NbWS4 (Pm) was studied in MACE-MPA-0 (machine-learned potential) (remark: doubtful: it includes the strain energy of another functional's geometry), where its formation energy equals -0.90 eV per atom.
A sheet of Mo3WSe2Te6 was studied in LDA, where its formation energy equals -0.17 eV per atom.
Within SevenNet-0 (machine-learned potential), ordered W0.5Mo0.5Te2 (Pmn2_1) (remark: doubtful: it includes the strain energy of another functional's geometry) is found to have a formation energy of -0.24 eV per atom.
Within SCAN, ordered Sn0.5Ge0.5O2 (P2_1/c) (remark: doubtful: it includes the strain energy of another functional's geometry) is found to have a formation energy of -1.86 eV per atom.